First-principles data

compound; space group; case; measured; method; remark; specific surface energy [J/m2]
Sn5Au4Rb(0001) surface; P6_3/mmc, hexagonal; -; -; r²SCAN; -; 0.37
LaRh2Si2; I4/mmm; (105) surface; -; r²SCAN; -; 1.49
HfAg2Cl6(0001) surface; P-31m, trigonal; -; -; rev-vdW-DF2; -; 0.10
BaLa2PdO5; P4/mbm; (110) surface; -; r²SCAN; -; 1.27
NiSrSi(100) surface; Pnma, orthorhombic; ISPIN = 1; -; r²SCAN; -; 0.88
Cu2LaRbSb2(0001) surface; P-3m1, trigonal; alternative termination; -; r²SCAN; -; 0.63
Ta; Im-3m; (110) surface; Ta (Im-3m): mean surface energy = 2.5 J/m² (solid-vapor, at the melting point); r²SCAN; -; 2.57
ZrLuTe(001) surface; P4/nmm, tetragonal; -; -; r²SCAN+rVV10; -; 1.52
KSi3P3(001) surface; P2/m, monoclinic; -; -; r²SCAN+rVV10; -; 0.35
famatinite Cu3SbS4(111) surface; I-42m, tetragonal; -; -; r²SCAN; -; 0.34
SnLa3(100) surface; Pm-3m, cubic; -; -; GGA-PBE; -; 0.78
B2 OsSi(211) surface; -; -; -; r²SCAN; -; 2.21
CuYSb(111) surface; F-43m, cubic; -; -; r²SCAN; -; 0.69
PtRbCsGe(100) surface; P2_1/m, monoclinic; -; -; r²SCAN+rVV10; -; 0.25
MoWTa(111) surface; Fmm2, orthorhombic; -; -; r²SCAN+rVV10; -; 3.75
ThGeSe(001) surface; I4/mmm, tetragonal; -; -; r²SCAN+rVV10; -; 0.60
Ba2SbH(111) surface; P4/nmm, tetragonal; -; -; r²SCAN+rVV10; -; 0.59
PtBaLiGe(001) surface; P2_1/m, monoclinic; -; -; GGA-PBE; -; 0.41
BePt(10-11) surface; P6_3/mmc, hexagonal; -; -; GGA-PBE; -; 1.54
Al4V8C3N(10-12) surface; P-3m1, trigonal; -; -; r²SCAN; -; 2.58
PbY3C(110) surface; Pm-3m, cubic; -; -; r²SCAN+rVV10; -; 1.43
TaBaO2N(100) surface; P4/mmm, tetragonal; -; -; r²SCAN+rVV10; may be polar; 1.49
Mo4W2K3As6(001) surface; I4/mmm, tetragonal; alternative termination; -; r²SCAN; -; 0.81
W6Sr2P9(0001) surface; P-62m, hexagonal; alternative termination; -; GGA-PBE; -; 1.47